Simulation summary

When an In atom (neighbours O at 2.07, 2.10, 2.13, 2.20, 2.28 and 2.62 Å; nearest metal Zn at 3.02 Å; 5.27 Å from the defect) at an O vacancy (charge +1; the missing O was bonded to 1 In, 1 Ga and 1 Zn; nearest metals Zn at 1.9 Å, Ga at 2.0 Å, In at 2.6 Å, Ga at 2.6 Å and In at 2.9 Å) in amorphous InGaZnO4 (a-InGaZnO4) is calculated with LAK on r2SCAN geometries (remark: a learned potential made the glass; it may ionize in a larger cell; this form is never the stable one in HSE06), the net s spin on the atom (in its PAW sphere) is 0.005 electrons, the net p spin on the atom (in its PAW sphere) is 0.002 electrons and the net d spin on the atom (in its PAW sphere) is 0.001 electrons. We ran HSE06 on r2SCAN geometries on a Zn atom (neighbours O at 1.93, 1.97, 2.00 and 2.13 Å; nearest metal Zn at 3.00 Å; 4.0 Å from the defect) at interstitial H (charge 0; as H on metal; nearest metals Zn at 1.7 Å, In at 2.1 Å, In at 3.0 Å, In at 3.1 Å and In at 3.2 Å) in a-InZnO (In:Zn = 5:1) (remark: a learned potential made the glass; the structure isn't a minimum in HSE06; this form is never the stable one in HSE06) and found that its net s spin on the atom (in its PAW sphere) is -0.002 electrons, its net p spin on the atom (in its PAW sphere) is 0.005 electrons and its net d spin on the atom (in its PAW sphere) is 0.012 electrons. When an O atom (neighbours Ga at 1.86 Å (which has 4 O), Zn at 1.94 Å (4 O), Zn at 1.94 Å (4 O), In at 2.40 Å (4 O); 3.21 Å from the defect) at an O vacancy holding one H (charge 0; as H on metal; the missing O was bonded to 2 In and 1 Ga; nearest metals In at 1.7 Å, In at 2.0 Å, Ga at 2.2 Å, Zn at 3.4 Å and Zn at 3.5 Å) in amorphous phase of In-Ga-Zn-O with 1:3:2 cation stoichiometry is calculated with r2SCAN meta-GGA (remark: a learned potential made the glass; this form is never the stable one in HSE06), the net s spin on the atom (in its PAW sphere) is 0.007 electrons and the net p spin on the atom (in its PAW sphere) is 0.054 electrons. When an O atom (neighbours Zn at 1.89 Å (which has 4 O), Zn at 1.89 Å (3 O), Zn at 1.91 Å (4 O); 3.76 Å from the defect) at an O vacancy (charge +1; the missing O was bonded to 4 Zn; nearest metals Zn at 1.6 Å, Zn at 2.1 Å, Zn at 2.7 Å, Zn at 2.7 Å and Ga at 3.2 Å) in a-GaZnO (Ga:Zn = 1:5) is calculated with HSE06 on r2SCAN geometries (remark: a learned potential made the glass; this form is never the stable one in HSE06), the net s spin on the atom (in its PAW sphere) is 0.003 electrons and the net p spin on the atom (in its PAW sphere) is 0.037 electrons.